First-principles data

| formula | symmetry | case | theory | remark | result |
|---|---|---|---|---|---|
| tetragonal AlInCu2Te4 | I-42m, No. 121 | - | HSE06 | - | mh* (harmonic average over directions) 0.248 mₑ |
| CuAuAl2Se4 | I-4 | - | SCAN | - | mh* (harmonic average over directions) 0.433 mₑ |
| orthorhombic BiSr4SbO | Cmcm, No. 63 | - | PBEsol | - | mh* (harmonic average over directions) 0.219 mₑ; mixing energy relative to Sr4Bi2O and Sr4Sb2O in the I4/mmm structure 0.458 meV atom⁻¹ |
| hexagonal In3P2As | P6_3mc, No. 186 | - | mBEEF | - | mh* (harmonic average over directions) 0.147 mₑ |
| monoclinic ZnBa2PAs | P2_1/m, No. 11 | - | r2SCAN | - | mh* (harmonic average over directions) 0.253 mₑ |
| monoclinic MoWSe2Te2 | Cm, No. 8 | isolated sheet, 1 layer | r²SCAN-L | - | mh* (harmonic average over directions) 0.573 mₑ |
| monoclinic Bi2Sb4STe8 | Cm, No. 8 | - | r²SCAN+rVV10 | - | mh* (harmonic average over directions) 0.135 mₑ |
| monoclinic InRbSe2 | C2/m, No. 12 | - | r2SCAN | doubtful | mh* (harmonic average over directions) 0.582 mₑ |
| trigonal PtLaSbO6 | P312, No. 149 | - | r2SCAN | doubtful | mh* (harmonic average over directions) 2.212 mₑ |
| rhombohedral In2YRbI6 | R3, No. 146 | - | MS-PBEl | - | mh* (harmonic average over directions) 0.917 mₑ |
| monoclinic SnTi2ZrZn2O10 | Cm, No. 8 | - | PBEsol | doubtful | mh* (harmonic average over directions) 3.423 mₑ |
| monoclinic SnHgTl2S4 | C2, No. 5 | - | r2SCAN | - | mh* (harmonic average over directions) 0.608 mₑ |
| trigonal Li2TeF6 | P312, No. 149 | - | TASK | - | mh* (harmonic average over directions) 2.527 mₑ |
| monoclinic GaSi2GeC3N | Pm, No. 6 | - | TASK | - | mh* (harmonic average over directions) 0.543 mₑ |
| tetragonal Al4CaSrPo8 | P422, No. 89 | - | r²SCAN+rVV10 | - | mh* (harmonic average over directions) 0.201 mₑ |
| monoclinic BiSbS4 | Cm, No. 8 | - | r²SCAN+D3(BJ) | doubtful | mh* (harmonic average over directions) 0.324 mₑ |